Q: What does r²SCAN+rVV10 give for PdGeTeS2 in C2/m, #12?
A: The elastic constant (C11) is 35.6 GPa, the elastic constant (C12) is 12.4 GPa, the elastic constant (C13) is 11.4 GPa, the elastic constant (C22) is 114 GPa, the elastic constant (C23) is 21.0 GPa and the elastic constant (C33) is 35.6 GPa.